| Compound | Space group | System | Method | Remark | Result |
|---|---|---|---|---|---|
| Hf2Zr2MoC5 | R-3m | neutral Hf vacancy, 30-atom cell | DFT (PBE) | - | electronic density of states near the Fermi level (within about 0.4 eV) 0.283 states/eV per atom |
| Cu2As | P4/nmm, No. 129 | neutral native copper interstitial, 24-site supercell, μ_Cu at the Cu-rich limit | DFT (PBEsol) | - | formation energy 0.95 eV |
| Zn4TeSe2O | P-42m, No. 111 | - | DFT (PBE) | - | polycrystalline shear wave velocity 2.185 km/s; Debye characteristic temperature from elastic data 261.3 K |
| (11-20)-oriented TiSiC2 surface | P63mc, No. 186 | 7.9-Å-thick slab | DFT (PBE) | doubtful: it includes the strain energy of another functional's geometry | surface energy γ 1.84 J m-2 |
| BPS4 | I-4 | (100) surface, 13.2 Å film | PBE0@PBE | - | ionisation energy 6.53 eV |
| Ba2NbSnO6 | P4/mmm, No. 123 | - | DFT (PBEsol) | - | a-axis lattice constant 4.127 angstrom; unit-cell parameter c 8.332 angstrom |
| (110)-oriented CoAgAl2 surface | P4/mmm, No. 123 | 6.1-Å-thick slab | DFT-LDA | - | electronic density of states near the Fermi level (within about 0.2 eV) 0.770 states/eV per atom; maximum spin magnetic moment on a single atom 0.210 Bohr magnetons |
| Ti3CN2 | P-3m1, No. 164 | neutral boron interstitial defect, 24-site supercell | DFT (PBE) | - | electronic density of states near the Fermi level (within about 0.4 eV) 0.338 states/eV per atom |
| Al5P3Sb2 | R3m, No. 160 | neutral antimony vacancy (site 1 of 2), 40-site supercell | DFT (PBE) | - | mean outward relaxation of the nearest neighbours around the defect -0.160 angstrom; maximum host-atom displacement Δr_max 0.575 angstrom |
| (11-20)-oriented CaGa2As2 surface | R-3m, No. 166 | 8.1-Å-thick slab | DFT (PBE) | - | E_vac − E_CBM 3.48 eV |
| TiMo2 | Fmmm | (010) surface, 11.4 Å film | DFT (PBE) | - | work function Φ 4.51 eV |
| LaBi | - | (001) slab, ca. 10 Å thick | LDA (VWN) | doubtful | electronic density of states near the Fermi level (within about 0.2 eV) 0.104 states/eV per atom |
| InGaAl2N4 | P1 | - | BLYP | doubtful: it includes the strain energy of another functional's geometry | GaAlN2–InAlN2 mixing energy (Cm endmembers as reference) 16.20 meV per atom |
| AlInGaTe2S2 | Pm, No. 6 | - | PET-OMat-S (machine-learned potential) | - | formation energy per atom -0.40 eV/atom |
| (010)-oriented Ge5Si surface | Imm2, No. 44 | 18.2 Å slab, dangling bonds saturated with H | PBE0@PBE | - | ionisation energy 4.90 eV |
| CuZnS4 | P21/c, No. 14 | - | revTPSS | doubtful: it includes the strain energy of another functional's geometry | formation energy per atom -0.22 eV/atom |